Calculated properties

[r2SCAN] amorphous yttrium silicon aluminum oxynitride (Y₀.₅₅Si₀.₃₈Al₀.₀₇O₁.₄₂₆N₀.₁₇₆) (remark: a learned potential made the glass): total dielectric constant (electronic + ionic) = 12.9
[r2SCAN] amorphous Ti40Ge37La23 oxide (remark: a learned potential made the glass): total dielectric constant (electronic + ionic) = 19.0
[r2SCAN+rVV10] amorphous Si70Zr16Mg14 oxynitride with 69% N (remark: a learned potential made the glass): density = 3.328 g/cc, Young's modulus = 157 GPa, average cation CN = 4.33, average distance between bonded atoms = 1.859 Å, formation energy E_f = -1.72 eV/atom
[r2SCAN with HSE06's shift] a-La₀.₅₈Ti₀.₃₁Nb₀.₁₁O₁.₇₆ (remark: a learned potential made the glass): calculated Tauc optical gap = 4.59 eV, index of refraction at 633 nm = 2.123